Calculated properties

Ti12ZnSn3 [Pmmm]; r²SCAN; 3d-projected local density of states at the Fermi level per eV per titanium atom: 0.93; 3d-projected local density of states at the Fermi level per eV per zinc atom: 0.021; 5s-projected local density of states at the Fermi level per eV per tin atom: 0.011; 5p-projected local density of states at the Fermi level per eV per tin atom: 0.15
La5BiSb4 [R-3m]; r²SCAN+rVV10; 5d-projected local density of states at the Fermi level per eV per lanthanum atom: 0.065; 4f-projected local density of states at the Fermi level per eV per lanthanum atom: 0.018; 6s-projected local density of states at the Fermi level per eV per bismuth atom: 0.00; 6p-projected local density of states at the Fermi level per eV per bismuth atom: 0.086; 5s-projected local density of states at the Fermi level per eV per antimony atom: 0.00; 5p-projected local density of states at the Fermi level per eV per antimony atom: 0.059
Sc6Ge2BiSe3 [C2/m]; r²SCAN; 3d-projected local density of states at the Fermi level per eV per scandium atom: 0.37; 4s-projected local density of states at the Fermi level per eV per germanium atom: 0.001; 4p-projected local density of states at the Fermi level per eV per germanium atom: 0.070; 6s-projected local density of states at the Fermi level per eV per bismuth atom: 0.001; 6p-projected local density of states at the Fermi level per eV per bismuth atom: 0.10; 4p-projected local density of states at the Fermi level per eV per selenium atom: 0.040
Sc6Ni18Si11 [Immm]; r²SCAN; 3d-projected local density of states at the Fermi level per eV per scandium atom: 0.42; 3d-projected local density of states at the Fermi level per eV per nickel atom: 0.38; 3p-projected local density of states at the Fermi level per eV per silicon atom: 0.24